W on Zn's site with added H near the interface of amorphous HfO2 on amorphous InGaZn4O7, 0.3 Å into the amorphous HfO2 from interface 1 by HISS (remark: one site in one model; one charge is only metastable; the glass itself may hold the carrier; includes a wider rearrangement of the stack; its depth differs with its charge; the same calculation in HSE06 missed its lab check) → +2/+1 trap level above the valence band edge of amorphous InGaZn4O7 3.47 eV
O_i near the a-Al2O3/a-InGaZn4O7 interface, 0.7 Å into the amorphous Al2O3 from interface 1, bonded to 1 Al + 3 Zn at charge +1, bonded to 1 Al + 1 Ga + 1 Zn at charge -2 by HISS (remark: one site in one model; the defect moves or rebonds away from this site; not converged with the cell's size; its depth differs with its charge; the same calculation in HSE06 missed its lab check) → +1/0 trap level above the valence band edge of amorphous InGaZn4O7 1.41 eV